DFT results

At the transition-state theory on rev-vdW-DF2//r2SCAN+rVV10 level, the reaction [C6H5O3P]H* + MoCl5 → [C6H5O3P]MoCl4* + HCl at a full inhibitor layer of phenylphosphonic acid (bound by PhPO3H2 → PC6H6O3* + ½ H2; 4.5 per nm²), less one molecule per cell, on bare TiN(100) (1.78 nm² cell, gas at 10 Pa) (remark: not checked against measurements; an unconfirmed saddle; each molecule is taken to wait as the bound ion; the adsorbed precursor is ionized, so this holds only at about one per cell; with estimated vibrations) shows a log10 of the net rate per site in s⁻¹ at 250 °C, for this reaction in the absence of competing ones of -11.0, a log10 of the net rate per site in s⁻¹ at 400 °C, for this reaction in the absence of competing ones of -7.6 and a log10 of the net rate per site in s⁻¹ at 550 °C, for this reaction in the absence of competing ones of -6.6. According to ωB97M-V//r2SCAN+rVV10, the reaction CoCp(CO)2 → Co(C5H5)(CO)* + CO (CoCp(CO)2 = dicarbonyl(cyclopentadienyl)cobalt) at a full inhibitor layer of acetic acid (bound by AcOH + OH* → C2H3O2* + H2O; 3.4 per nm²) on amorphous SiO₂ surface with an OH density of 4.1 nm⁻² (1.45 nm² cell) (remark: not checked against measurements; one patch of a glass that a learned potential made; the slab has a lower form) has a reaction energy from the separated reactants to the adsorbed products of 1.09 eV and a ΔE_rxn (separated reactants → separated products) of 1.25 eV.